- copper (Cu) (Fm-3m), pair of N atoms occupying interstitial sites, 108-site supercell, 4.37 Å apart, sharing no host neighbours, each N beside 6 Cu: r2SCAN excess relaxation volume of the pair over the two separated defects combined -0.2 Å³, greatest distance moved by a host atom 0.14 Å, N Bader charge -1.20 e, minimum N-Cu distance 1.91 Å